Calculated properties

1. LaRh<sub>3</sub> (R-3m): DFT-r2SCAN maximum phonon energy 32 meV
2. CaGe<sub>2</sub>Pd<sub>2</sub> (I4/mmm): DFT-r2SCAN maximum phonon energy 29 meV
3. Cu<sub>4</sub>Ge (I4/m): DFT-r2SCAN maximum phonon energy 30 meV
4. HfSn<sub>2</sub> (P6<sub>2</sub>22): DFT-r2SCAN maximum phonon energy 24 meV
5. Hf<sub>2</sub>Ni (I4/mcm): DFT-r2SCAN maximum phonon energy 27 meV
6. HfTa<sub>2</sub> (P6<sub>3</sub>/mmc): DFT-r2SCAN maximum phonon energy 27 meV
7. ordered Hf<sub>0.125</sub>Ti<sub>0.875</sub>N (Fm-3m): PBEsol with spin–orbit coupling maximum phonon energy 83 meV
8. SiV<sub>7</sub> (I4/mmm): DFT-r2SCAN maximum phonon energy 45 meV
9. CuRh<sub>2</sub>Si<sub>3</sub>Y<sub>2</sub> (Amm2): DFT-r2SCAN maximum phonon energy 53 meV
10. La3NiPd2Sn3 (P-62m): DFT-r2SCAN maximum phonon energy 24 meV
11. InPdTm (P-62m): DFT-r2SCAN maximum phonon energy 24 meV
12. NiPdSi<sub>2</sub> (P2<sub>1</sub>/m): DFT-r2SCAN maximum phonon energy 51 meV